With r²SCAN, we obtain for Ca3La3Sn4 [Amm2] a mean Bader basin volume (Ca) of 17.3 Å³, a mean Bader basin volume (La) of 32.2 Å³ and a mean Bader basin volume (Sn) of 44.1 Å³.
Calculations on RbLiO [Pnma] with HSE yield a calculated band gap of 3.85 eV.
Calculations on Ca2RhIr3Ga4 [P-4m2] with r²SCAN yield a bulk modulus of 129 GPa.
Calculations on Y3NiIr2In3 [P-62m] with r²SCAN yield a nearest neighbours (Ni–In) of 2.66 Å, a nearest neighbours (Ir–In) of 2.87 Å and a nearest neighbours (Y–Ir) of 2.96 Å.
With r2SCAN+rVV10, we obtain for SrN2Br2 [C2/m] an electrons per atom (filled shells, N 2p) of 3.0, a band centre from the valence band top (filled shells, N 2p) of -4.26 eV, an electrons per atom (filled shells, Br 4p) of 5.7 and a band centre from the valence band top (filled shells, Br 4p) of -0.72 eV.
With r2SCAN+U, we obtain for BaLa2Cr2TiO9 [Cmmm] a mean Bader charge (Ba) of 1.56 e, a mean Bader charge (La) of 2.17 e, a mean Bader charge (Cr) of 1.87 e, a mean Bader charge (Ti) of 2.36 e and a mean Bader charge (O) of -1.33 e.
Calculations on LaScNi4Ga2 [P-6m2] with r²SCAN yield a colour CIELAB (L*) of 77, a colour CIELAB (a*) of -2, a colour CIELAB (b*) of 3 and a colour CIELAB (C*) of 4.
Calculations on ZrGa2 [Imma] with r²SCAN yield an electrons per atom (filled shells, Zr 4d) of 3.2, a band centre from the Fermi level (filled shells, Zr 4d) of -2.21 eV, an electrons per atom (filled shells, Ga 4s) of 1.0, a band centre from the Fermi level (filled shells, Ga 4s) of -7.60 eV, an electrons per atom (filled shells, Ga 4p) of 2.2 and a band centre from the Fermi level (filled shells, Ga 4p) of -3.89 eV.
Calculations on CaLaRh2Al [Imm2] with r²SCAN yield a bulk modulus of 83 GPa.
Calculations on Co2RhSe6 [C2/m] with r²SCAN yield a colour CIELAB (L*) of 78, a colour CIELAB (a*) of -3, a colour CIELAB (b*) of 3 and a colour CIELAB (C*) of 4.
With r2SCAN+U, we obtain for Rb2KPuF6 [P21/c] a field gradient Vzz (Rb) of -2.91 ×10²¹ V/m², a field gradient's asymmetry (Rb) of 0.80, a quadrupole coupling size (Rb) of 9.41 MHz, a highest NQR line (Rb) of 5.18 MHz, a field gradient Vzz (K) of -0.94 ×10²¹ V/m² and a field gradient's asymmetry (K) of 0.26.
Calculations on SrAg [Pnma] with r²SCAN yield an interband ε2 (3 eV) of 3.5 and an interband ε2 (5 eV) of 2.4.
With r²SCAN, we obtain for FePdOTe [P4/nmm] a sizes of spin moments (with spin-orbit coupling, Fe) of 3.53 μB.
With r2SCAN+rVV10, we obtain for Ba2CaPd4Bi3 [P-4m2] an absorption of a small sphere in water (400 to 700 nm) of 20 μm²/μm³ and an absorption of a small sphere in water (700 to 1350 nm) of 7.6 μm²/μm³.
With r²SCAN, we obtain for BaPd3In2 [Cmcm] a formation energy of -0.65 eV/atom.
With r²SCAN, we obtain for SrInAsO [P63mc] a formation energy of -1.68 eV/atom.
Calculations on Mg8Ag2In [Imm2] with r²SCAN yield a nearest neighbours (Mg–Ag) of 2.77 Å and a nearest neighbours (Mg–In) of 2.92 Å.
Calculations on Ra2ZnReO6 [Fm-3m] with r²SCAN yield a colour CIELAB (L*) of 48, a colour CIELAB (a*) of 0.00, a colour CIELAB (b*) of -8 and a colour CIELAB (C*) of 8.
With r²SCAN, we obtain for Ni4Pt7 [P-1] a nearest neighbours (Pt–Pt) of 2.62 Å and a nearest neighbours (Ni–Pt) of 2.63 Å.
With r2SCAN with spin–orbit coupling, we obtain for Na3GaBr4 [Cmmm] a valence spin splitting of 0.00 meV, a valence spin splitting coefficient α of 0.00 eV Å, a conduction spin splitting of 0.00 meV and a conduction spin splitting coefficient α of 0.00 eV Å.
With r²SCAN, we obtain for Ba5Ca2Nb3O15 [I4/m] a mean Bader charge (Ba) of 1.60 e, a mean Bader charge (Ca) of 1.57 e, a mean Bader charge (Nb) of 2.82 e and a mean Bader charge (O) of -1.31 e.
Calculations on Li2CeUF8 [I-4] with r2SCAN+U yield an energy above hull of 39 meV/atom and a density of 5.56 g/cm³.
Calculations on Sc4PtIn3 [P4/mmm] with r²SCAN yield a formation energy of -0.73 eV/atom.
With r2SCAN+U, we obtain for Mn3O4(OH)2 [C2/m] a mean Bader basin volume (Mn) of 7.6 Å³, a mean Bader basin volume (O) of 12.1 Å³ and a mean Bader basin volume (H) of 1.6 Å³.
Calculations on C16H12BrFO2S [P-1] with r2SCAN+rVV10 yield a formation energy of -0.14 eV/atom.
Calculations on YCu5 [F-43m] with r²SCAN yield a permittivity at 633 nm (ε1) of -3.3 and a permittivity at 633 nm (ε2) of 22.
With r2SCAN+U, we obtain for Fe6OF11 [Cm] an electron density of states mass of 27 m_e, an effective density of conduction states at 300 K of 3.5e+21 per cm³, a distance to the next conduction band of its spin of 0.01 eV, a hole density of states mass of 25 m_e, an effective density of valence states at 300 K of 3.2e+21 per cm³ and a distance to the next valence band of its spin of 0.02 eV.
Calculations on BaAgS5 [C2/c] with r2SCAN+rVV10 yield a resistivity times mean free path along worst axis of 584 ×10⁻¹⁶ Ω m².
With r2SCAN+rVV10 shifted to the HSE06 gap, we obtain for CaY2Te4 [Imma] a refractive index at 589 nm (along a) of 3.14, a refractive index at 589 nm (along b) of 3.08 and a refractive index at 589 nm (along c) of 3.27.
Calculations on Mg2NiIrO6 [P21/c] with r2SCAN+U yield a magnetisation of 0.12 T.
Calculations on La3AlCrSe7 [P1] with r2SCAN+rVV10 yield an electron mass (at 16° from the normal to the bc plane) of 2.8 m_e, an electron mass (at 15° from the normal to the ac plane) of 4.5 m_e and an electron mass (at 10° from c) of 6.4 m_e.
With r²SCAN, we obtain for Y2MgPt2 [Immm] an elastic constant (C44) of 25.7 GPa, an elastic constant (C55) of 29.4 GPa and an elastic constant (C66) of 41.5 GPa.